Formula & Space group & System & Method & Result \\
\hline
In2Al2PSb2As & Cmm2 & - & MACE-MPA-0 (machine-learned potential) & polycrystalline P-wave velocity 4.373 km/s; polycrystalline transverse sound velocity 2.292 km/s; Θ$_D$ (elastic) 249.9 K \\
MoN & #156 & zinc at the molybdenum position, 1 in 18 & r2SCAN & density of states within about 0.4 eV of the Fermi energy 0.500 states/eV per atom \\